First-principles data

crystal, symmetry, functional, result
ScZr3S, Pm-3m, PBEsol, Poisson's ratio from the Hill-averaged bulk and shear moduli 0.275; longitudinal sound velocity vl (polycrystalline) 6.013 km s⁻¹; transverse wave speed cT in a polycrystalline solid 3.350 km s⁻¹; θD from the mean sound velocity 393.5 K
Sc2Pt2Se7, "Fd-3m, No. 227", PET-OMat-S (machine-learned potential), Poisson's ratio from the Hill-averaged bulk and shear moduli 0.327; longitudinal sound velocity vl (polycrystalline) 4.362 km s⁻¹; transverse wave speed cT in a polycrystalline solid 2.212 km s⁻¹; θD from the mean sound velocity 260.8 K
La3CBi, "Pm-3m, No. 221", SOGGA, Poisson's ratio from the Hill-averaged bulk and shear moduli 0.245; longitudinal sound velocity vl (polycrystalline) 3.944 km s⁻¹; transverse wave speed cT in a polycrystalline solid 2.292 km s⁻¹; θD from the mean sound velocity 252.3 K
HfTi3Au4, Fmm2, r²SCAN, Poisson's ratio from the Hill-averaged bulk and shear moduli 0.342; longitudinal sound velocity vl (polycrystalline) 4.027 km s⁻¹; transverse wave speed cT in a polycrystalline solid 1.975 km s⁻¹; θD from the mean sound velocity 254.3 K
Co6Fe3AlIn2, "Immm, No. 71", r²SCAN, Poisson's ratio from the Hill-averaged bulk and shear moduli 0.283; longitudinal sound velocity vl (polycrystalline) 5.756 km s⁻¹; transverse wave speed cT in a polycrystalline solid 3.166 km s⁻¹; θD from the mean sound velocity 452.4 K
Fe13Sn3, "Pm-3m, No. 221", PET-OMat-S (machine-learned potential), Poisson's ratio from the Hill-averaged bulk and shear moduli 0.317
Sr3InO, "Pm-3m, No. 221", vdW-DF-cx, Poisson's ratio from the Hill-averaged bulk and shear moduli 0.255; longitudinal sound velocity vl (polycrystalline) 3.988 km s⁻¹; transverse wave speed cT in a polycrystalline solid 2.288 km s⁻¹; θD from the mean sound velocity 251.0 K
Sr3AlO, "Pm-3m, No. 221", r²SCAN, Poisson's ratio from the Hill-averaged bulk and shear moduli 0.282; longitudinal sound velocity vl (polycrystalline) 4.441 km s⁻¹; transverse wave speed cT in a polycrystalline solid 2.449 km s⁻¹; θD from the mean sound velocity 268.9 K
HfZrRuRh, "F-43m, No. 216", PBEsol, Poisson's ratio from the Hill-averaged bulk and shear moduli 0.388; longitudinal sound velocity vl (polycrystalline) 4.715 km s⁻¹; transverse wave speed cT in a polycrystalline solid 2.016 km s⁻¹; θD from the mean sound velocity 264.6 K
Cs4Ta3BiO12, "Im-3m, No. 229", MACE-MPA-0 (machine-learned potential), Poisson's ratio from the Hill-averaged bulk and shear moduli 0.171; longitudinal sound velocity vl (polycrystalline) 4.967 km s⁻¹; transverse wave speed cT in a polycrystalline solid 3.128 km s⁻¹; θD from the mean sound velocity 413.1 K
Ru2Ni3Pt5Pd2, "Imm2, No. 44", PBEsol, Poisson's ratio from the Hill-averaged bulk and shear moduli 0.326; longitudinal sound velocity vl (polycrystalline) 5.007 km s⁻¹; transverse wave speed cT in a polycrystalline solid 2.545 km s⁻¹; θD from the mean sound velocity 355.9 K
A15 Ta3Si, Pm-3n, PBEsol, Poisson's ratio from the Hill-averaged bulk and shear moduli 0.317; longitudinal sound velocity vl (polycrystalline) 4.754 km s⁻¹; transverse wave speed cT in a polycrystalline solid 2.458 km s⁻¹; θD from the mean sound velocity 323.1 K
Zr3TiFe2As3, "Amm2, No. 38", r²SCAN, Poisson's ratio from the Hill-averaged bulk and shear moduli 0.273; longitudinal sound velocity vl (polycrystalline) 5.746 km s⁻¹; transverse wave speed cT in a polycrystalline solid 3.213 km s⁻¹; θD from the mean sound velocity 417.9 K
BaSr3Pd, Pm-3m, PBEsol, Poisson's ratio from the Hill-averaged bulk and shear moduli 0.270
Be3HgS4, "P-43m, No. 215", r²SCAN, Poisson's ratio from the Hill-averaged bulk and shear moduli 0.295; longitudinal sound velocity vl (polycrystalline) 5.681 km s⁻¹; transverse wave speed cT in a polycrystalline solid 3.066 km s⁻¹; θD from the mean sound velocity 396.0 K
Fr2PdBr6, "Fm-3m, No. 225", PBEsol, Poisson's ratio from the Hill-averaged bulk and shear moduli 0.266; longitudinal sound velocity vl (polycrystalline) 1.818 km s⁻¹; transverse wave speed cT in a polycrystalline solid 1.027 km s⁻¹; θD from the mean sound velocity 104.7 K